When InAs (F-43m) with Mn on 3.12% of the In sites (5.6×10²⁰ cm⁻³) (periodic array of neutral dopants, at the undoped r2SCAN+rVV10 lattice, no spin-orbit coupling) is calculated with TASK on r2SCAN geometries (remark: not checked against measurements), the mean position of the minority-spin Mn d resonance in the conduction band with respect to the valence band top is 2.68 eV, the lower band edge of the minority-spin Mn d states inside the conduction band, above EV is 2.44 eV, the top of the minority-spin-channel Mn d band inside the conduction band, referenced to the VBM is 2.99 eV, the occupied fraction of the Mn d-derived minority-spin level inside the conduction band is 0.0 % and the on-site Mn contribution to the minority-channel Mn d state in the conduction band is 41 %.

When F-43m SiGe containing 3.7×10²⁰ cm⁻³ of Mn_Si defects (1.56% of Si sites) (ordered-alloy model without spin-orbit coupling, periodic arrangement of neutral dopant atoms, undoped bulk r2SCAN cell dimensions) is calculated with TASK on r2SCAN geometries (remark: not checked against measurements; its carriers are neither clearly free nor bound; the valence band edge is ill-defined), the mean position of the minority-spin Mn d resonance in the conduction band with respect to the valence band top is 2.22 eV, the lower band edge of the minority-spin Mn d states inside the conduction band, above EV is 1.77 eV, the top of the minority-spin-channel Mn d band inside the conduction band, referenced to the VBM is 2.85 eV, the occupied fraction of the Mn d-derived minority-spin level inside the conduction band is 0.0 % and the on-site Mn contribution to the minority-channel Mn d state in the conduction band is 37 %.